Simulation summary

When substitutional copper on the indium site (Cu<sub>In</sub>) in c-In<sub>2</sub>O<sub>3</sub> (charge 0, spin 1, on the In site with 6 O at a mean 2.18 Å, about S6 symmetry, nucleus: Cu with 6 O at 2.05 to 2.06 Å, part of the defect and with the most spin) is calculated with HSE06 (remark: transition-metal guests' couplings missed their lab check; much of the isotropic part may be the PAW potential's error; the orbital term is left out, and may be large), the ⁶³Cu isotropic hyperfine constant is -301 MHz.

We ran r2SCAN on HSE06 geometries on substitutional copper on the gallium site (Cu<sub>Ga</sub>) in β-Ga<sub>2</sub>O<sub>3</sub> (C2/m) (charge 0, spin 1, on the Ga site with 6 O at a mean 2.00 Å, about Cs symmetry, nucleus: Cu with 6 O at 1.94 to 2.05 Å, part of the defect and with the most spin) (remark: transition-metal guests' couplings missed their lab check; much of the isotropic part may be the PAW potential's error; the orbital term is left out, and may be large) and found that its ⁶³Cu isotropic hyperfine constant is -247 MHz.

When substitutional copper on the zirconium site (Cu<sub>Zr</sub>) in m-ZrO<sub>2</sub> (charge +2, spin 3/2, about C1 symmetry, nucleus: Cu with 4 O at 1.80 to 1.84 Å, part of the defect, 1.84 Å from the atom with the most spin) is calculated with r2SCAN on HSE06 geometries (remark: transition-metal guests' couplings missed their lab check; a lower, rearranged state exists; the ground state is unsure), the ⁶³Cu isotropic hyperfine constant is -33.3 MHz and the anisotropic part (A∥ − A<sub>iso</sub>)/2 of the ⁶³Cu hyperfine interaction is 7.48 MHz.

We ran PBEsol on HSE06 geometries on substitutional copper on the aluminum site (Cu<sub>Al</sub>) in α-Al<sub>2</sub>O<sub>3</sub> (R-3c) (charge +1, spin 1/2, about C1 symmetry, nucleus: Cu with 6 O at 1.86 to 1.99 Å, part of the defect and with the most spin) (remark: transition-metal guests' couplings missed their lab check; much of the isotropic part may be the PAW potential's error; the orbital term is left out, and may be large) and found that its ⁶³Cu isotropic hyperfine constant is -181 MHz.

When substitutional copper on the silicon site (Cu<sub>Si</sub>) in sinoite (Si<sub>2</sub>N<sub>2</sub>O) (charge -1, spin 1, about C1 symmetry, nucleus: Cu with 1 O at 1.82 Å and 3 N at 1.87 to 1.91 Å, part of the defect and with the most spin) is calculated with DD-PBE0 on HSE06 geometries (remark: transition-metal guests' couplings missed their lab check; much of the isotropic part may be the PAW potential's error; the orbital term is left out, and may be large), the ⁶³Cu isotropic hyperfine constant is -233 MHz.

When substitutional copper on the zinc site (Cu<sub>Zn</sub>) in O1 Zn1 (charge 0, spin 1/2, about Cs symmetry, nucleus: Cu with 4 O at 1.89 to 2.01 Å, part of the defect and with the most spin) is calculated with DD-PBE0 on HSE06 geometries (remark: transition-metal guests' couplings missed their lab check; much of the isotropic part may be the PAW potential's error; its structure isn't quite that of the measured centre; the orbital term is left out, and may be large), the ⁶³Cu isotropic hyperfine constant is -219 MHz.

We ran r2SCAN on HSE06 geometries on the complex formed by a copper interstitial and substitutional boron on the silicon site (Cu<sub>i</sub>–B<sub>Si</sub>) in alpha-quartz SiO<sub>2</sub> (P3<sub>2</sub>21) (charge +1, spin 1/2, about C1 symmetry, nucleus: Cu with 3 O at 1.84 to 2.00 Å and 1 B at 2.53 Å, part of the defect and with the most spin) (remark: transition-metal guests' couplings missed their lab check; much of the isotropic part may be the PAW potential's error; the orbital term is left out, and may be large) and found that its ⁶³Cu isotropic hyperfine constant is 39.5 MHz.